Calculated properties

Within DFT (r2SCAN), In2Re3Se6 [C2/c] is found to have a net spin moment of 0.00 Bohr magnetons per atom.
Ca2La3H13 [C2/m] was studied in DFT (r2SCAN), where its net spin moment equals 0.00 Bohr magnetons per atom.
Within DFT (r2SCAN), CaPtH6 [R-3m] is found to have a mean atomic volume of 9.3 Å³ per atom.
ZrSeS [#12] was studied in r2SCAN+rVV10, where its net spin moment equals 0.00 Bohr magnetons per atom.
Within r2SCAN+rVV10, InAsO4 [P21/c] is found to have an E_f of -1.58 eV/atom. When InAsO4 (phase not stated) is measured, the formation enthalpy is -233.8 kcal/mol (298 K).
Within DFT (r2SCAN), Li₂Hf₅(CN₂)₂N₆ [#164] is found to have a net spin moment of 0.00 Bohr magnetons per atom.
Within r2SCAN+rVV10, NiPtO₄ [#13] is found to have a net spin moment of 0.00 Bohr magnetons per atom.
Within r2SCAN+rVV10, Ba2ScAuSi2 [P-4m2] is found to have an E_f of -0.65 eV/atom.
La₃Hf₅Be₁₂ [#166] was studied in DFT (r2SCAN), where its computed band gap equals 0.00 eV.
Rh₃ZnB [#221] was studied in DFT (r2SCAN), where its mean atomic volume equals 13.1 Å³ per atom.
Within DFT (r2SCAN), the alpha-WSi₂ (110) surface is found to have a surface energy γ of 2.44 J m⁻².
Within DFT (r2SCAN), hcp Cd is found to have a density ρ of 8.44 g cm⁻³, a cohesive energy (E_coh) of 1.07 eV/atom and a DOS at the Fermi level of 0.229 per eV per atom. As measured, Cd (P63/mmc) has a density of 8.65 g/cm³ (hexagonal, 298 K) and a cohesive energy of 112 kJ/mol (hcp, atomisation energy).
the Ca point defect in the Al₁₅Ga₂₁N₃₆ host was studied in VASP (PBE+U), where its trap level above the valence band edge equals 0.9556 eV, its hole capture barrier equals 0.104 eV, its decimal logarithm of the coefficient of hole capture equals -6.41 cm³/s and its temperature of the DLTS peak equals 426 K.
the YPtAl (101) surface [#62] was studied in RPBE, where its RPBE adsorption energy of H equals -0.47 eV.
Within RPBE, the W₃B₂ (111) surface [#65] is found to have a RPBE adsorption energy of N of -1.53 eV, a RPBE adsorption energy of O of -1.11 eV and a ΔE_N* − ΔE_O* (RPBE) of -0.41 eV.
cubic CoO [#225] was studied in r2SCAN+U, where its net spin moment equals 0.00 Bohr magnetons per atom.
Within DFT (PBEsol), the GaP(110) surface with an overlayer of titanium is found to have a work of separation W_sep of 8.40 J m⁻² and a Fermi-level pinning factor S of 0.083.
TiSe₃ [#11] was studied in r2SCAN+rVV10, where its E_f equals -0.96 eV/atom.
BiVO4 [Pbcn] was studied in r2SCAN+rVV10, where its E_f equals -2.16 eV/atom.
B-type NiSi₂/Si (1/3 B in plane 2, doping 2.5 × 10²⁰ cm⁻³) was studied in our DFT code (PBE), where its Schottky barrier to the conduction band equals 0.726 eV, its work of separation W_sep equals 2.21 J m⁻², its penetration of E_F into the bands of the slab equals 0.15 eV and its log₁₀ of the contact resistivity for p-type doping equals -9.23 Ω cm².
Within hybrid DFT (HSE06), Na₃VO₄ [#62] is found to have a computed smallest direct band-gap energy E_g,dir of 5.65 eV.
Within r2SCAN+rVV10, the Pb₂LaO₃I (001) surface [#51] is found to have a semi-local DFT ionization potential (IP) of 4.49 eV and an electron affinity E_ea calculated with a semilocal XC functional of 1.92 eV.
Within r2SCAN+rVV10, the (112) surface of PbSe2 [I4/mcm] is found to have a surface energy γ of 0.39 J m⁻².
BaCu2 [P6/mmm] was studied in DFT (PBE), where its E_f equals -0.04 eV/atom.